Calculated properties

crystal	symmetry	system	method	Bader charge of O (ground state) [e]	change in the Bader charge of O (from the perfect crystal) [e]
m-hafnium oxide	-	strontium on the hafnium site (SrHf), charge -2, atom: O with 2 Hf at 1.95 to 2.04 Å and 1 Sr at 2.29 Å, 2.3 Å from the defect	DFT-r2SCAN	-1.28	0.01
α-quartz SiO2	P3221	Ge on Si's site next to interstitial H, charge +1, atom: O with 1 H at 1.00 Å, 1 Si at 1.73 Å and 1 Ge at 1.89 Å, 1.0 Å from the defect	DFT-r2SCAN	-1.43	0.20